Calculated properties

reaction Ru(CH2CHCHCH2)(PhEt)* → Ru(CH2CHCHCH)(PhEt)* + H* on Ru(10-15), PhEt: ethylbenzene / r2SCAN+rVV10//rev-vdW-DF2 (remark: the same calculation in rev-vdW-DF2 missed its lab check) / activation energy from the adsorbed reactant: 0.72 eV / TS energy vs. gas-phase reactant: -4.35 eV